Crystal & System & Theory & Remark & Result \\
\hline
methylated silica glass (SiCOH) with three Si atoms for every two methyl groups (simulation cell Si27C18O45H54) & reaction Si-O + HCl → Si-Cl + H-O of one molecule with one Si-O bond, local environment of one typical 1.62 Å bond before the molecule approaches: 4 O around the attacked Si, 2 Si around the departing O, with a 139° bond angle at the latter & r²SCAN+rVV10 & the glass is a bond-switching model & Bader charge of the attacked Si 3.26 e; Bader charge of the leaving O -1.65 e \\
non-crystalline SiCN hydrogenated to 39 at.% H (cell formula Si36N22C28H54) & reaction Si-C + H2 → Si-H + H-C of one molecule with one Si-C bond, one reaction site chosen for a low transition state (1.95 Å bond, attacked Si with 2 N and 2 C nearest neighbors, leaving C with 1 H and 3 Si at 85°, 108° and 122° to the bond), evaluated in the pre-reaction complex & r²SCAN+rVV10 & the glass is a bond-switching model & Bader charge of the attacked Si 2.94 e; Bader charge of the leaving C -2.06 e; Bader charge of the molecule's attacking H 0.02 e; Bader charge of the transferred H -0.03 e \\